Simulation summary

r²SCAN predicts that CrNi2Ir (I-4m2) has a ΔHf of -0.08 eV atom⁻¹.

r²SCAN gives GaHfBO5 (P21/c) a calculated minimum vertical gap between the valence and conduction bands of 5.43 eV.

r²SCAN predicts that Y2GeAs3 (P-3m1) has a bulk modulus B0 of 72 GPa.

r²SCAN+U predicts that Ni3VO5 (P21/m, no. 11) has a ΔHf of -1.63 eV atom⁻¹.

r²SCAN+rVV10 gives MnSc2HfSe6 (Fdd2, no. 43) a volume of 23.6 Å³/atom.

HSE predicts that Li26MgBi9 (P63/mcm, no. 193) has a calculated band-gap energy of 0.00 eV.

r²SCAN+rVV10 gives a (10-13) slab of GaSn4Sb (P63mc, no. 186) a surface energy of 0.76 J/m^2.

r²SCAN+DMFT at 600 K with a fixed double counting, paramagnetic predicts that Fe3RuAl4 (I4/mmm, no. 139) (double counting: fixed, bands: r2scan, kelvin: 600) has an energy gap from paramagnetic DMFT of 0.0 eV, a maximum single-axis long-lived local moment of the paramagnetic phase from DMFT of 0.91 μ_B and a largest instantaneous local magnetic moment along one axis from DMFT of 1.83 μ_B.